The (100) surface of CoCu2 [I4/mmm] (4.9 Å film) was studied in r2SCAN, where its net moment equals 0.62 μB per atom.

an Au2NdSi2(1 0 0) slab [No. 139] (slab thickness = 4.3 Å) was studied in PBEsol (remark: not the ground state), where its net moment equals 0.69 μB per atom.

A sheet of GeCr2SiTe6 [R3] (3 layers) was studied in r2SCAN+rVV10, where its net moment equals 0.60 μB per atom.

Within PBE, a film, in (010) orientation, of CoB (approximately 11 Å thick, with Al on the outermost B sites) is found to have a net moment of 0.09 μB per atom.

a CrPbO4(0 1 0) slab [No. 65] (slab thickness = 10.1 Å) was studied in PBEsol, where its net moment equals 0.31 μB per atom.

Within LDA, rutile VO2 [No. 136] is found to have a net moment of 0.31 μB per atom.

Within PBEsol, a PdCo(10-10) slab [No. 166] (slab thickness = 5.3 Å) is found to have a net moment of 1.15 μB per atom.

a NiMnTe2(10-10) slab [No. 164] (slab thickness = 13.9 Å) was studied in PBEsol, where its net moment equals 0.82 μB per atom.

Within HSE06, an ultrathin sheet of SnVS4 [No. 10] (1-layer) is found to have a net moment of 0.17 μB per atom.

a bcc Fe(0 0 1) slab [No. 229] (slab thickness = 17.0 Å) was studied in PBEsol, where its net moment equals 2.27 μB per atom.

a fcc Co(1 1 1) slab (slab thickness = 14.2 Å) was studied in LDA, where its net moment equals 1.63 μB per atom.

FeLiAs [No. 129] was studied in PBE, where its net moment equals 0.14 μB per atom.

Within PBE, a (111) film of Ni3Pd (about 8 Å thick, with Cu for the outermost Ni) (remark: doubtful) is found to have a net moment of 0.25 μB per atom.

CaMn5S6 [C2/m] was studied in LDA (remark: not the ground state), where its net moment equals 1.95 μB per atom.

Within PBE, an AgNi(11-20) slab [No. 187] (slab thickness = 6.8 Å) (remark: doubtful) is found to have a net moment of 0.27 μB per atom.

A (110) film of CoSi (about 10 Å thick, with Ir for the outermost Co) was studied in PBE, where its net moment equals 0.17 μB per atom.